Simulation summary

* GdFeCo₃C (space group P6/mmm): PBE+U V/N 12.3 Å^3/atom